First-principles data

When tetragonal P42/nmc Hf<sub>0.5</sub>Zr<sub>0.5</sub>O<sub>2</sub> with Ga substituting 6.25% of the cation sites and charge-compensating vacancies on 1.56% of the O sites (film constrained in plane to the (111) net of the polar phase, biaxially strained by +3%, own lowest-energy orientation, alloy modeled by one Hf<sub>15</sub>Zr<sub>15</sub>Ga<sub>2</sub>O<sub>63</sub> SQS) is calculated with HSE06 on r2SCAN+rVV10 geometries (remark: the same calculation in r2SCAN+rVV10 missed its lab check; the tetragonal cell is distorted, and is tetragonal only on average), the energy relative to the monoclinic film is 21.0 meV per formula unit.